DFT results

1. B$_{8}$P$_{3}$N$_{5}$ (#8): DFT (PBEsol) N–neighbour distance averaged over the 4 closest atoms 1.644 angstrom, P–neighbour distance averaged over the 4 closest atoms 1.886 angstrom